First-principles data

Sodium substituting for germanium in ordered GeSe₀.₇₅S₀.₂₅ [P-1] (ordered alloy, 2i site coordinated by 1 S and 2 Se, mean distance 2.53 Å) was studied in r²SCAN+rVV10, where its distance from the Na atom to its nearest neighbour, S (charge -1) equals 2.80 Å and its displacement of the Na atom from the lattice site (charge -1) equals 0.34 Å.